According to DFT (PBE), ordered WGe₀.₅Si₁.₅ [#65] (uniaxial strain ∥ [100]: -3%, transverse dimensions constant) has an electronic DOS in a window of about ±0.4 eV centered on the Fermi energy of 0.173 states/eV per atom.
According to DFT (PBE), Ta₃Cr₂VC₆ [#143] has an electronic DOS in a window of about ±0.4 eV centered on the Fermi energy of 0.480 states/eV per atom.
At the DFT-LDA level, SnAg₄Se₂S₂ [#113] (remark: doubtful) shows an electronic DOS in a window of about ±0.4 eV centered on the Fermi energy of 0.132 states/eV per atom.
At the LAK level, Ti2WMoAl12 [I4/mmm] shows an electronic DOS in a window of about ±0.4 eV centered on the Fermi energy of 0.241 states/eV per atom.
According to r2SCAN meta-GGA, W₃TaTi₄C₄ [#8] has an electronic DOS in a window of about ±0.4 eV centered on the Fermi energy of 0.602 states/eV per atom.
At the r2SCAN meta-GGA level, MoC₂ [#194] shows an electronic DOS in a window of about ±0.4 eV centered on the Fermi energy of 0.213 states/eV per atom.
At the r2SCAN meta-GGA level, Mo₂HfN₃ [#12] (uniaxial strain ∥ [010]: +1.6%, transverse dimensions constant) shows an electronic DOS in a window of about ±0.4 eV centered on the Fermi energy of 0.346 states/eV per atom, an elastic strain energy of 4.166 meV/atom and a uniaxial stress σ (positive in tension) of 7.744 GPa.
At the rev-vdW-DF2 level, Zr2STe3 [P-3m1] (on the lattice of Mo2STe3) (remark: doubtful) shows an electronic DOS in a window of about ±0.4 eV centered on the Fermi energy of 0.891 states/eV per atom.
At the PBE+D3(BJ) level, Ta2Mo2S5Te3 [Cm] (remark: doubtful) shows an electronic DOS in a window of about ±0.4 eV centered on the Fermi energy of 0.451 states/eV per atom.
According to GFN1-xTB (tight binding), NbSi₅C₆ [#156] (in the unit cell of GeSi₅C₆) has an electronic DOS in a window of about ±0.4 eV centered on the Fermi energy of 0.285 states/eV per atom.
According to r2SCAN meta-GGA, Ni₃PtTi₄Si₄ [#6] has an electronic DOS in a window of about ±0.4 eV centered on the Fermi energy of 0.456 states/eV per atom.
According to revTPSS, HgAgBrI [P3m1] (at 1.5 GPa) (remark: doubtful) has an electronic DOS in a window of about ±0.4 eV centered on the Fermi energy of 0.504 states/eV per atom.
At the DFT-LDA level, Al₃Ni₂Co [#123] shows an electronic DOS in a window of about ±0.4 eV centered on the Fermi energy of 0.489 states/eV per atom and a largest atomic spin magnetic moment of 0.000 Bohr magnetons.
According to DFT (PBE), Ni₆Pd₃PtCo₂ [#25] has an electronic DOS in a window of about ±0.4 eV centered on the Fermi energy of 1.430 states/eV per atom, a near-E_F spin polarization of -67.36 % and a largest atomic spin magnetic moment of 1.935 Bohr magnetons.
At the DFT (PBE) level, Ta₂SrLi₂S₇ [#139] (under 2 GPa pressure) (remark: doubtful: the average over energy may be far from the value at the Fermi level itself, and can even change the other way) shows an electronic DOS in a window of about ±0.4 eV centered on the Fermi energy of 0.145 states/eV per atom.
At the DFT-LDA level, AuCdSb [#129] shows an electronic DOS in a window of about ±0.4 eV centered on the Fermi energy of 0.328 states/eV per atom.
According to r2SCAN meta-GGA, Co₂VTiSi₂ [#31] (-1.5% equibiaxial strain in (001)) has an electronic DOS in a window of about ±0.4 eV centered on the Fermi energy of 0.697 states/eV per atom, an elastic strain energy of 6.489 meV/atom and a direction-averaged in-plane stress σ_ip (positive for tension) of -5.813 GPa.
At the DFT (PBEsol) level, ZrTa2C3 [C2/m] (+2.25% biaxial strain in the (001) plane) shows an electronic DOS in a window of about ±0.4 eV centered on the Fermi energy of 0.304 states/eV per atom, an elastic strain energy of 20.45 meV/atom and a direction-averaged in-plane stress σ_ip (positive for tension) of 12.56 GPa.
At the WC level, TaNb₂ZrSi₈ [#21] shows an electronic DOS in a window of about ±0.4 eV centered on the Fermi energy of 0.292 states/eV per atom.
According to DFT (PBE), ZrGeSi [#3] (under 8 GPa pressure) has an electronic DOS in a window of about ±0.4 eV centered on the Fermi energy of 0.334 states/eV per atom.
At the DFT-LDA level, B2NAs [Imm2] (on the lattice of B2NP) shows an electronic DOS in a window of about ±0.4 eV centered on the Fermi energy of 0.050 states/eV per atom.
According to r2SCAN meta-GGA, Zn₉Co₂K [#191] has an electronic DOS in a window of about ±0.4 eV centered on the Fermi energy of 0.513 states/eV per atom.
At the r2SCAN meta-GGA level, NbVO₄ [#7] (+1.6% equibiaxial strain in (001)) shows an electronic DOS in a window of about ±0.4 eV centered on the Fermi energy of 0.227 states/eV per atom, a near-E_F spin polarization of 92.10 % and a largest atomic spin magnetic moment of 1.735 Bohr magnetons.
At the DFT-LDA level, Al₅InN₃As₃ [#156] (under 4 GPa pressure) shows an electronic DOS in a window of about ±0.4 eV centered on the Fermi energy of 0.221 states/eV per atom.